DFT results

Calculations on Nb on Ga's site in luzonite Ga3AlAs4 in P-43m (an ordered alloy) with r2SCAN meta-GGA yield a Bader charge of the Nb atom in charge state +2 of 1.48 e, a Bader charge of the Nb atom in charge state +1 of 1.38 e and a Bader charge of the Nb atom in charge state 0 of 1.24 e.
Calculations on Nb_Mg in ordered Mg₀.₂₅Zn₀.₇₅Se in P4̄3m (chemically ordered alloy) with r2SCAN meta-GGA yield a Bader charge of the Nb atom in charge state +3 of 1.79 e, a Bader charge of the Nb atom in charge state +2 of 1.66 e, a Bader charge of the Nb atom in charge state +1 of 1.46 e and a Bader charge of the Nb atom in charge state 0 of 1.21 e.